Calculated properties

Task: estimate the r²SCAN result for Nb<sub>2</sub>SiZr in Cmcm, No. 63.
Answer: plasma frequency 3.06 eV, square root of the mean-square Fermi velocity 2.95 ×10⁵ m/s, bulk resistivity × electron mean free path 17.0 ×10⁻¹⁶ Ω m², ħω_p,min 2.61 eV, maximum plasma frequency 3.29 eV and product of resistivity and electron mean free path along the most favourable axis 14.5 ×10⁻¹⁶ Ω m²

Q: What does r²SCAN give for C<sub>2</sub>LaMn in Cc, No. 9?
A: The plasma frequency is 2.11 eV, the square root of the mean-square Fermi velocity is 2.63 ×10⁵ m/s, the bulk resistivity × electron mean free path is 31.6 ×10⁻¹⁶ Ω m², the ħω_p,min is 1.33 eV, the maximum plasma frequency is 2.51 eV and the product of resistivity and electron mean free path along the most favourable axis is 23.4 ×10⁻¹⁶ Ω m².

Task: estimate the r²SCAN result for Cu<sub>2</sub>Ti<sub>3</sub>Zn in P2/m, No. 10.
Answer: plasma frequency 3.26 eV, square root of the mean-square Fermi velocity 3.31 ×10⁵ m/s, bulk resistivity × electron mean free path 16.9 ×10⁻¹⁶ Ω m², ħω_p,min 2.41 eV, maximum plasma frequency 4.04 eV and product of resistivity and electron mean free path along the most favourable axis 12.5 ×10⁻¹⁶ Ω m²

Task: estimate the r²SCAN result for Fe<sub>13</sub>Pt<sub>3</sub> in Amm2, No. 38.
Answer: plasma frequency 5.22 eV, square root of the mean-square Fermi velocity 5.04 ×10⁵ m/s, bulk resistivity × electron mean free path 13.5 ×10⁻¹⁶ Ω m², ħω_p,min 4.98 eV, maximum plasma frequency 5.39 eV and product of resistivity and electron mean free path along the most favourable axis 13.3 ×10⁻¹⁶ Ω m²